## Cs4KH5 [No. 166], (11-20) facet, film 4.3 angstroms in thickness
HSE06 hybrid DFT results
electron affinity (EA): 0.6 eV

## Na3BrI2 [No. 71], (010) facet, film 9.4 angstroms in thickness
r2SCAN meta-GGA results
electron affinity (EA): 1.7 eV

## Sn3Se2S4, sheet
r2SCAN meta-GGA results
electron affinity (EA): 5.2 eV

## CaPb2O2Cl2, 2D sheet
r2SCAN+rVV10 results
electron affinity (EA): 2.8 eV

## Y2CN2O2 [No. 164], (11-20) facet, film 9.2 angstroms in thickness
HSE12 results
electron affinity (EA): 1.1 eV

## LiUO3 [No. 161], (11-20) facet, film 5.4 angstroms in thickness
r2SCAN meta-GGA results
electron affinity (EA): 3.1 eV

## In2AlNAs2 [No. 119], (100) facet, film 7.9 angstroms in thickness
HSE06 hybrid DFT results
electron affinity (EA): 4.5 eV

## LiGaSi2O6 clinopyroxene [No. 15], (001) facet, film 7.4 angstroms in thickness
r2SCAN+D4 results
electron affinity (EA): 3.7 eV

## Rb4KF5 [No. 87], (001) facet, film 11.1 angstroms in thickness
DFT (PBEsol) results
electron affinity (EA): 0.7 eV

## LiYbO2, film, in (001) orientation,, ~7 Å thick, outermost Yb replaced by Y
DFT (PBEsol) results
remark: 4f levels left out
electron affinity (EA): 1.4 eV

## GaAl2BP4 [P3m1], (11-20) surface, 5.5 Å film
HSE06 hybrid DFT results
electron affinity (EA): 4.6 eV

## PbF3 [Fm-3m], (001) surface, 13.5 Å film
HSE06 hybrid DFT results
electron affinity (EA): 5.8 eV

## Hf2SnS6 [No. 162], 2D sheet, 3-layer slab
r2SCAN+D3(BJ) results
electron affinity (EA): 5.8 eV

## Ba3CrN3 [No. 176], (0001) facet, film 5.4 angstroms in thickness
r2SCAN+rVV10 results
electron affinity (EA): 1.8 eV

## Ga3NPAs [No. 44], (010) facet, film 7.4 angstroms in thickness
HSEsol results
electron affinity (EA): 4.4 eV

## FrCdP [P4/nmm], (100) surface, 9.0 Å film
HSE06 hybrid DFT results
electron affinity (EA): 2.4 eV

## Pt3SeS5 [No. 8], 2D sheet, layer count 1
N12-SX results
remark: doubtful
electron affinity (EA): 3.8 eV

## MgZn2F6 [No. 162], (10-10) facet, film 8.8 angstroms in thickness
DFT (PBEsol) results
electron affinity (EA): 3.5 eV

## Mo2S3Te, W_Mo (next to 4 S and 2 Te) in a sheet, on 1 of 12 sublattice sites
HISS results
remark: doubtful
electron affinity (EA): 4.7 eV

## Tl2ReCl6 [No. 225], (111) facet, film 5.6 angstroms in thickness
DFT (PBEsol) results
remark: not the ground state
electron affinity (EA): 4.8 eV

## LiAgC2 [P-6m2], (11-20) surface, 5.6 Å film
HSE06 hybrid DFT results
electron affinity (EA): 3.5 eV

## Li2Cu2TiS4 [No. 121], (001) facet, film 22.5 angstroms in thickness
DFT (PBEsol) results
electron affinity (EA): 2.2 eV

## SbAsTe3 [No. 12], 2D sheet, layer count 1
HSE06+D3 results
electron affinity (EA): 4.2 eV

## In5N2PAs2 [No. 44], (100) facet, film 5.9 angstroms in thickness
r2SCAN meta-GGA results
electron affinity (EA): 4.3 eV

## SrB2C2 [No. 127], (100) facet, film 8.1 angstroms in thickness
DFT (PBEsol) results
electron affinity (EA): 3.6 eV

## K2MnI5 [No. 107], (100) facet, film 12.5 angstroms in thickness
r2SCAN+rVV10 results
electron affinity (EA): 5.7 eV

## orthorhombic CsAgCl2, (001) facet, film 11.1 angstroms in thickness
HSE06 hybrid DFT results
electron affinity (EA): 2.3 eV

## Al5PAsSb3 [No. 44], (100) facet, film 8.4 angstroms in thickness
SG4 results
electron affinity (EA): 4.2 eV

## YRuO3 [Pnma], (001) surface, 7.7 Å film
HSE06 hybrid DFT results
remark: doubtful
electron affinity (EA): 4.0 eV

## brannerite-type UTi2O6, (110) facet, film 10.3 angstroms in thickness
r2SCAN meta-GGA results
electron affinity (EA): 3.8 eV

## KLiRhF6 [No. 149], (11-20) facet, film 10.5 angstroms in thickness
HISS results
electron affinity (EA): 6.8 eV

## CdSnSb2, film, in (110) orientation,, ~14 Å thick, outermost Sb replaced by As
r2SCAN meta-GGA results
electron affinity (EA): 4.4 eV